Simulation summary

PBEsol run on Hf2CoPtGe2 (space group #156) finished: lowest optical phonon frequency at Γ (imaginary shown as negative) = 95.89 1/cm, ρph(300 K) in the ab plane = 52.66 μΩ cm, phonon-limited resistivity along the c axis at 300 K = 142.9 μΩ cm, electron-phonon coupling parameter = 0.323, 300 K electron mean free path = 4.494 nm